DFT results

A Fe-for-Ti substitution in anatase TiO2 (space group I41/amd, no. 141) (charge 0, spin 2, about D2d symmetry, nucleus: Ti with 6 O at 1.88 to 2.01 Å, 3.04 Å from the atom with the most spin, mean of 4 alike) was studied in HSE06 (remark: hardly checked against measurements for such a metal), where its ⁴⁷Ti Fermi contact term a_iso equals -0.76 MHz and its anisotropic HFCC b(⁴⁷Ti) in A∥ = A_iso + 2b equals -0.22 MHz.